Simulation summary

formula, symmetry, system, functional, remark, result
HfFeP, #62, -, r2SCAN, -, volume 14.1 Å³ per atom
Zr4O5N2, Amm2, (302) surface, r2SCAN, -, surface energy σ 1.00 J m-2
NiCu2Au5, P4/mmm, -, r2SCAN, -, largest site-resolved magnetic moment 0.68 μ_B; magnetization 0.00 T; absolute spin polarisation at the Fermi level 0.00 %; energy gain of the FM state over the most stable alternative spin configuration -13 meV per magnetic atom
Y4Fe2O9, #14, (20-1) facet, r2SCAN, -, surface energy σ 1.24 J m-2
KPtGa6, #123, -, r²SCAN+rVV10, -, formation energy from the elements -0.36 eV/atom
Ca3AsN, #62, -, r²SCAN+rVV10, -, computed VBM–CBM gap 1.22 eV
La3MgRu9Rh6InAs48, R-3, -, r2SCAN, -, compression modulus 127 GPa
In3AlAs4, #121, -, HSE06, -, computed VBM–CBM gap 0.95 eV
Nb3Se8I4, P2/m, -, r²SCAN+rVV10, -, formation energy from the elements -0.64 eV/atom
SrMg16Zn15Te32, #111, -, HSEsol, -, computed VBM–CBM gap 2.43 eV
CoAl3O6, #7, -, HSE06, -, computed VBM–CBM gap 4.23 eV
Ba16AuZr3O24, P-1, -, r²SCAN0, the magnetic order is undecided, largest site-resolved magnetic moment 0.34 μ_B; magnetization 0.01 T
TlCd2O2(BO3), C2/m, (110) surface, r2SCAN, may be polar, surface energy σ 0.97 J m-2
AcAl2, #141, (110) facet, r2SCAN, -, work function Φ 3.42 eV
RuPdAlSi, P4/mmm, -, r2SCAN, -, net magnetization 0.00 μ_B/atom
RhSn12Ge2SbO32, #69, -, HSE06, -, computed VBM–CBM gap 1.77 eV